formula  symmetry  theory  defect-free London length λ<sub>L</sub> calculated with r2SCAN, including the spin-orbit correction if any [nm]  ξ<sub>0</sub> (clean limit, r2SCAN + any SOC correction) [nm]  λ × mean-squared phonon energy from r2SCAN (SOC correction included, if any) [meV²]  ω<sub>ln</sub> [meV]
Sc<sub>3</sub>ZrC<sub>3</sub>O  Pmmm  r²SCAN  55  2047  845  42.7
Ti<sub>4</sub>N<sub>3</sub>  C2/m  r²SCAN  62  535  784  35.3